First-principles data

compound & space group & system & method & result \\
\hline
Al4Ga2N5P & P3m1 & +2.25% equibiaxial strain in (11-20), other strain components zero & hybrid DFT (HSE06) & calculated energy band gap 0.0 eV \\
copper chromium diselenide & R3m & - & hybrid DFT (HSE06) & net spin moment 0.8 Bohr magnetons per atom \\